tetragonal Fe2As [P4/nmm]
functional: r2SCAN
magnetic moment: 1.1 μ_B/atom

HgLi$_{2}$SiO$_{4}$ [#121]
functional: r2SCAN
magnetic moment: 0.0 μ_B/atom

Sr$_{3}$IrC$_{3}$N$_{3}$ [#176]
functional: r2SCAN
magnetic moment: 0.0 μ_B/atom

BiLuO [#129]
functional: HSE06
magnetic moment: 0.0 μ_B/atom

Ca$_{3}$SeS$_{2}$ [#139]
functional: HSEsol
magnetic moment: 0.0 μ_B/atom

Mn3Al [Pm-3m]
functional: r2SCAN
magnetic moment: 0.0 μ_B/atom

PbCaP$_{2}$Se$_{6}$ [#7]
functional: r²SCAN+rVV10
magnetic moment: 0.0 μ_B/atom

rock-salt KBr [Fm-3m]
functional: r²SCAN+rVV10
magnetic moment: 0.0 μ_B/atom

NiRbO$_{2}$ [#33]
functional: r²SCANh
magnetic moment: 0.0 μ_B/atom

SiH$_{5}$F$_{3}$ [#1]
functional: r²SCAN+D3
magnetic moment: 0.0 μ_B/atom

FeRbBr$_{3}$ [#139]
functional: r2SCAN
magnetic moment: 0.0 μ_B/atom

Al$_{3}$Cu$_{2}$ [#164]
functional: r2SCAN
magnetic moment: 0.0 μ_B/atom